| crystal | space group | system | functional | volume per atom [Å3/atom] |
|---|---|---|---|---|
| In4GaAs5 | R3m | under 4 GPa | revPBE | 27.6 |
| Ti4WC5 | R-3m | +1% uniaxial strain along [0001] | GFN1-xTB (tight binding) | 9.6 |